DFT-r2SCAN run on an extra Ni atom in amorphous Y2Si2O7, charge +1, mean over cells (remark: a learned potential made the glass) finished: Ni Bader charge, transition-state configuration of migration = 0.70 e, saddle-point net spin moment for migration = 1 Bohr magnetons, first-neighbor distance of Ni at the saddle point for migration = 1.92 Å, strain energy of the amorphous host at the migration saddle point = 1.19 eV
DFT-r2SCAN run on titanium monosilicide (TiSi) in Pnma, No. 62, Ni at an interstitial site finished: partial charge on nickel from Bader analysis = -1.02 e, Ni magnetic moment = 0 Bohr magnetons, relaxation volume ΔV_rel = 13.5 Å3, d_min(Ni-Ti) = 2.26 Å, d_min(Ni-Si) = 2.30 Å
DFT-r2SCAN run on Ni atom dissolved interstitially in amorphous La2Si2O7, defect charge +3, energetically preferred site of each cell, arithmetic mean over cells (remark: a learned potential made the glass) finished: Bader partial charge of nickel = 1.38 e, N↑ − N↓ = 1 Bohr magnetons